PET-OMAD-S (machine-learned potential) run on SrYAl4 in F-43m, -0.5% biaxial strain parallel to (110) (remark: without LO-TO splitting) finished: ω_max(Γ) = 344 cm⁻¹
rVV10 run on PtSeBr2 in P21/m finished: me* = 0.44 m_e
DFT-PBEsol run on Mg2CdZn2Te5 in I-4m2 finished: C13 = 35.38 GPa, C33 = 57.06 GPa, C44 = 20.32 GPa, VRH Poisson's ratio = 0.334, longitudinal acoustic velocity (polycrystalline average) = 3.576 km/s, S-wave velocity of the polycrystalline material = 1.785 km/s
DFT (LDA) run on Br3F in Cmc21, at 2 GPa finished: computed smallest valence-to-conduction band gap at the same k-point = 1.213 eV
r2SCAN+SOC run on CoPdCu2N in P4/mmm, -3% biaxial strain in the (001) plane finished: magnetic moment per atom = 0.35 μB per atom
M08-HX run on Ga4Te3Se in P3m1, at 3 GPa finished: computed VBM–CBM gap = 2.89 eV
PET-OMat-S (machine-learned potential) run on La2GaCoO6 in R-3, same cell size and shape as La2InGaO6 (remark: without LO-TO splitting) finished: ω_max(Γ) = 536 cm⁻¹
DFT-PBEsol run on Au5Sn in C2 finished: density ρ = 17.08 g cm⁻³, mean NN distance = 2.889 Å, a = 8.845 Å, lattice parameter b = 5.085 Å, c-axis lattice parameter = 5.648 Å, conventional unit-cell parameter β = 122.3 ° [observed: Au5Sn (ζ', hcp, R32): density 17.08 g/cm³]